Computed values

Q: What does PBEsol on HSE06 geometries give for a substitutional Cd impurity at the Hf site in monoclinic hafnium dioxide (P2₁/c, monoclinic) (q = -1, S = 1/2, approximately C1 symmetry) (remark: this charge is never the stable one)?
A: The total net spin on cadmium atoms is 0.04 electrons, the total net spin on hafnium atoms is -0.02 electrons and the total net spin on oxygen atoms is 0.99 electrons.